## Cu2InGa4 [C2/m], +3% biaxial strain in the (100) plane
SOGGA results
density of states within about 0.2 eV of the Fermi energy: 0.358 states/eV per atom
half-trace of the in-plane stress tensor (compression negative): 2.341 GPa

## Cd₂NiY₃ [P-3m1]
rev-vdW-DF2 results
density of states within about 0.2 eV of the Fermi energy: 0.679 states/eV per atom

## Pt3Si [C2/m], -3% biaxial strain in the (100) plane
r2SCAN+D3(BJ)-ATM results
density of states within about 0.2 eV of the Fermi energy: 0.273 states/eV per atom
elastic strain energy: 25.69 meV per atom
half-trace of the in-plane stress tensor (compression negative): -8.238 GPa

## GaEr₃O [Pm-3m]
PBEsol+SOC results
density of states within about 0.2 eV of the Fermi energy: 3.448 states/eV per atom
largest single-site spin moment (m_max): 2.282 Bohr magnetons
magnitude of the largest atomic orbital magnetic moment: 3.488 Bohr magnetons

## TiNbCo5Al [Pmm2]
HSE results
density of states within about 0.2 eV of the Fermi energy: 0.327 states/eV per atom

## PtAg3Cu4 [Pmm2]
r²SCAN results
density of states within about 0.2 eV of the Fermi energy: 0.229 states/eV per atom

## HfMo2Se4Te2 [Cm]
optB88-vdW results
density of states within about 0.2 eV of the Fermi energy: 0.468 states/eV per atom

## Pd2Si [P63/mmc]
GGA-PBEsol results
density of states within about 0.2 eV of the Fermi energy: 0.446 states/eV per atom

## 2H-niobium(IV) sulfide, +2% uniaxial strain along [11-20], other dimensions held
r2SCAN+rVV10 results
density of states within about 0.2 eV of the Fermi energy: 0.918 states/eV per atom

## Sn₂Cu₃Sb [P4/mmm]
DFT-LDA results
remark: doubtful
density of states within about 0.2 eV of the Fermi energy: 0.405 states/eV per atom

## epsilon-niobium(III) nitride, at 1.5 GPa, started as P63/mmc
HSE results
density of states within about 0.2 eV of the Fermi energy: 0.400 states/eV per atom

## Rh7Cd [Fm-3m]
GGA-PBEsol results
density of states within about 0.2 eV of the Fermi energy: 1.226 states/eV per atom
Hill-averaged shear modulus G_H: 130.9 GPa
polycrystalline Young's modulus (Hill): 335.9 GPa
C11: 377.3 GPa
C12: 198.4 GPa
C44: 168.9 GPa

## Mn₂BaSi₂ [I4/mmm]
r2SCAN-L results
density of states within about 0.2 eV of the Fermi energy: 0.495 states/eV per atom
largest single-site spin moment (m_max): 2.923 Bohr magnetons

## TaFe6Ga [P4/mmm], +1.5% uniaxial strain along [001]
GGA-PBEsol results
density of states within about 0.2 eV of the Fermi energy: 0.705 states/eV per atom
DOS spin polarization near E_F: -46.68 %
largest single-site spin moment (m_max): 2.108 Bohr magnetons
elastic strain energy: 0.954 meV per atom
uniaxial tensile stress (negative in compression): 2.069 GPa

## Co₄MgCa [F-43m], +0.75% uniaxial strain along [001]
N12 results
density of states within about 0.2 eV of the Fermi energy: 1.379 states/eV per atom
DOS spin polarization near E_F: -67.87 %
largest single-site spin moment (m_max): 1.372 Bohr magnetons

## Ti3Fe4Ga [P4/mmm], +1.5% biaxial strain in the (001) plane
TM results
remark: doubtful
density of states within about 0.2 eV of the Fermi energy: 0.546 states/eV per atom